Computed values

formula  space group  functional  remark  formation enthalpy [eV atom⁻¹]
Pr2Hf2O5S2  I4/mmm  MACE-MPA-0 (machine-learned potential)  -  -3.26
Cd2Hg4S3Se3  P3m1  HSE06  -  -0.41
ordered Zr0.5Ti1.5CoGe  Pm  r2SCAN+rVV10  -  -0.51
HfTa2C  Cmcm  LDA  doubtful: it includes the strain energy of another functional's geometry  -0.32
Ba3SiF2  Immm  HSE06  doubtful: it includes the strain energy of another functional's geometry  -1.95
Y3CuO6  P-1  N12  -  -2.76
Fe6ZnSi  P-6m2  GGA-PBEsol  -  -0.14
Lu2Ru2O7  Fd-3m  MACE-MPA-0 (machine-learned potential)  -  -2.34